DFT results

WRu3O8 (space group P2/m, no. 10), +1.5% (001) biaxial strain by optB86b-vdW (remark: doubtful: the average over energy may be far from the value at the Fermi level itself, and can even change the other way) → density of states within about 0.4 eV of the Fermi level 0.632 states/eV per atom
elemental silicon (Si) (space group C2/m, no. 12), +1.2% [100] uniaxial strain by PBE0@PBE → theoretical smallest direct gap 1.718 eV; vs lab value: unstrained Si (Fd-3m): smallest direct gap = 3.4 eV (298 K, at Γ)
PtOTe (space group P3m1, no. 156) by PBE (remark: doubtful: it includes the strain energy of another functional's geometry) → formation energy -0.16 eV per atom
IrAs3 (space group Im-3) by r2SCAN → bulk modulus 143 GPa; vs lab value: bulk modulus = 150 GPa (skutterudite)
SnSi4C5 (space group P3m1), -3.6% biaxial strain in the (0001) plane by PET-OMat-S (machine-learned potential) → volume 10.9 Å³ per atom
MgGeSi2O6 (space group R3, no. 146) by MACE-MPA-0 (machine-learned potential) (remark: doubtful: it relaxed to a cell whose proportions differ from the given one's by over 8%) → lowest optical phonon at the zone centre (negative if imaginary) 159.7 cm⁻¹
1T-nickel ditelluride (space group P-3m1, no. 164), (10-10)-plane biaxial strain: +1.5%, cell clamped out of plane by LDA → density of states within about 0.2 eV of the Fermi level 0.552 states/eV per atom, mean Fermi velocity 5.907 10⁵ m/s, energy relative to the unstrained cell 4.860 meV/atom, mean in-plane stress, positive in tension 2.200 GPa
Cs3CdBr5 (space group I4/mcm, no. 140), in the unit cell of Cs3ZnBr5 by r2SCAN → mean distance to the nearest neighbour 3.045 Å, mean distance from the Cd site to its 4 nearest neighbours 2.590 Å
Cu2AuAl (space group Fm-3m, no. 225), 5 GPa by PBE (remark: without LO-TO splitting) → highest zone-center phonon 241 cm⁻¹
NiCuAl3 (space group P3m1, no. 156) by PET-OMat-S (machine-learned potential) → lowest optical phonon at the zone centre (negative if imaginary) 159.5 cm⁻¹
SnSi5C4Ge2 (space group P3m1), +1.5% biaxial strain in the (10-10) plane, other dimensions held by PBE → density of states within about 0.4 eV of the Fermi level 0.170 states/eV per atom, energy relative to the unstrained cell 6.223 meV/atom, mean in-plane stress, positive in tension 4.417 GPa
zinc germanium dinitride (ZnGeN2) (space group P-6m2, no. 187) by PET-OMAD-S (machine-learned potential) → bulk modulus 170 GPa